First-principles data

monoclinic Fe1 Si3 Tm3 (C2/m)
functional: DFT-PBE
volume: 19 Å³/atom

TaTiSi2 (Cmmm), -3% biaxial strain in the (001) plane
functional: DFT-PBE
density of states within about 0.2 eV of the Fermi level: 0.537 states/eV per atom
energy relative to the unstrained cell: 17.66 meV/atom
mean in-plane stress, positive in tension: -6.076 GPa

trigonal Au1 Ga1 Te2 (P3m1), -1% isotropic strain within the (0001) plane
functional: PET-MAD-S 1.6 (machine-learned potential)
energy relative to the unstrained cell: 1.905 meV/atom
mean in-plane stress, positive in tension: -0.968 GPa

rhombohedral Fe1 Mn1 O6 Sb1 Sr1 (R3)
functional: PBE+U
largest spin moment on one atom: 4.282 μB

Nb1 Re1 S4, two-dimensional structure
functional: DFT (r2SCAN)
ionization potential: 5.9 eV

tin monoxide, two-dimensional structure, uniaxial strain εxx = +3%, x ∥ shortest lattice vector
functional: DFT (r2SCAN)
hole mass (harmonic mean over directions): 2.914 m_e
energy relative to the unstrained cell: -0.015 meV/atom
uniaxial stress, positive in tension: 0.059 N/m

monoclinic ordered Hf0.5Zr0.5O2 (P21/c)
functional: PW91
remark: doubtful: it includes the strain energy of another functional's geometry
energy relative to the Pc structure: 11.22 meV/atom

rhombohedral silver bifluoride (R-3m), cell parameters taken from NaHF2
functional: DFT-PBEsol
remark: without LO-TO splitting
highest zone-center phonon: 1940 cm-1